Computed values

Fm-3m Au(111) on P2/c MgWO4(010); r2SCAN+rVV10; shortest distance across: 2.75 Å; interface dipole: 0.474 eV
NbGa3 (101) (I4/mmm) grown on CdSnAs2 (110) (I-42d); r2SCAN+rVV10; shortest distance across: 2.39 Å; interface dipole: 0.0924 eV
Sb2Te (0001) (P-3m1) grown on KLaO2 (10-14) (R-3m), fit 2; r2SCAN+rVV10; shortest distance across: 3.09 Å; interface dipole: 0.803 eV
Pt (110) (Fm-3m) grown on ScAlN2 (110) (Pmc2_1) [wurtzite (10-10)]; r2SCAN+rVV10; shortest distance across: 2.08 Å; interface dipole: 1.82 eV
Zr (10-10) (P6_3/mmc) grown on Ag2BaSnS4 (010) (I222); r2SCAN+rVV10; shortest distance across: 2.47 Å; interface dipole: -0.836 eV
NiSi2 (110) (Fm-3m) grown on Ca3AsN (100) (Pnma); r2SCAN+rVV10; shortest distance across: 2.70 Å; interface dipole: 2.55 eV
SrPd5 (10-10) (P6/mmm) grown on PbTiO3 (100) (P4mm); r2SCAN+rVV10; shortest distance across: 2.15 Å; interface dipole: -0.751 eV
TaSe3 (10-2) (P2_1/m) grown on NaInSe2 (11-20) (R-3m), fit 2; r2SCAN+rVV10; shortest distance across: 2.93 Å; interface dipole: 0.437 eV
Co2FeGa (111) (Fm-3m) grown on BaMg2As2 (0001) (P-3m1); r2SCAN+rVV10; shortest distance across: 2.41 Å; interface dipole: 1.11 eV
P6/mmm YSi2(11-20) on Pnnm Bi2O2S(021); r2SCAN+rVV10; shortest distance across: 2.15 Å; interface dipole: 0.126 eV
Fm-3m Al(100) on I-42d AgGaSe2(110); r2SCAN+rVV10; shortest distance across: 2.45 Å; interface dipole: -0.466 eV
LaMg (100) (Pm-3m) grown on InGa3N4 (010) (Cm) [wurtzite (11-20)]; r2SCAN+rVV10; shortest distance across: 2.21 Å; interface dipole: -1.94 eV